DFT results

NiCuZnAl [F-43m], (110) surface, 4.1 Å film by vdW-DF3-opt1 -> electron work function 4.6 eV